| Crystal | System | Method | Remark | Result |
|---|---|---|---|---|
| β-Si₃N₄(0001) surface bearing 6.0 NH₂ and 6.0 NH per nm², with adsorbed GaCl₃ | intact molecule, surface coverage 0.67 nm^-2 | ωB97M-V//r2SCAN+rVV10 | not checked against measurements; counts from the monomer, though the vapour can be largely dimers | adsorption energy (negative if bound) -2.07 eV |
| perovskite BaTiO3 with 1 Hf for Ti in 8 formula units | stress-free, space group R3m, pseudocubic axes a ≤ b ≤ c | r2SCAN+rVV10 | this method missed its lab check; the cell is polar, so this may be a frozen ferroelectric's response | soft-mode frequency along a 172 cm-1; soft-mode frequency along b 172 cm-1; soft-mode frequency along c 172 cm-1; soft-mode share of the ionic permittivity along a 0.18; soft-mode share of the ionic permittivity along b 0.18; soft-mode share of the ionic permittivity along c 0.18 |